Simulation summary

1. atomic F on the Ru/Si-terminated CsCl-type RuSi(110) surface, most favorable site of the most weakly adsorbed atom at a surface coverage of 5.5 F atoms per nm² (4 per supercell), the rest left on the surface: rev-vdW-DF2 (remark: metastable, as a structure with another adatom moved lies lower) height of F above the clean surface's top atoms 2.07 Å, distance from F to the nearest Si 1.65 Å, distance from F to the nearest other F of the layer 3.28 Å, Bader charge of F -0.83 e
2. atomic F adsorbate on the Rh(111) slab, most favorable site of the most weakly adsorbed atom at a surface coverage of 5.3 F atoms per nm² (3 per supercell), the rest left on the surface: rev-vdW-DF2 height of F above the clean surface's top atoms 1.59 Å, distance from F to the nearest Rh 2.25 Å, distance from F to the nearest other F of the layer 4.66 Å, Bader charge of F -0.60 e